Calculated properties

formula & symmetry & functional & energy of formation [eV per atom] \\
\hline
Ti2Mn intermetallic & I4/mcm & r²SCAN & 0.0 \\
Sr4SbI5 & C2/m & r²SCAN+rVV10 & -1.8 \\
rubidium thallium chloride (RbTl4Cl5) & Immm & r²SCAN+rVV10 & -1.4 \\
yttrium rhodium germanide (YRhGe) & Cmcm & r²SCAN & -1.0 \\
lithium thallium gallium iodide (LiTl3Ga2I6) & C2/m & r²SCAN+rVV10 & -0.7 \\
Cs2GeSe3 & C2/m & r²SCAN+rVV10 & -1.1 \\
MgNiRhAl & F-43m & r²SCAN & -0.6 \\
mercury zinc selenide (HgZnSe2) & R3m & r²SCAN+rVV10 & -0.5 \\
titanium bismuth antimonide (Ti4BiSb) & Cmmm & r²SCAN & -0.3 \\
francium silver iodide (Fr2AgI5) & Fmmm & r²SCAN+rVV10 & -0.9 \\
V6MnRu5 intermetallic & Immm & r²SCAN & -0.3 \\
Sr3In2Sn4 intermetallic & C2/m & r²SCAN & -0.6 \\
Ba2Sr & P-3m1 & r²SCAN & 0.0 \\
MnRh4CuAl2 & P4/mmm & r²SCAN & -0.7 \\
Cs2OsBrCl5 & I4mm & r²SCAN+rVV10 & -1.5 \\
zirconium iridium gallium germanide (Zr3IrGa3Ge2) & P-62m & r²SCAN & -0.7 \\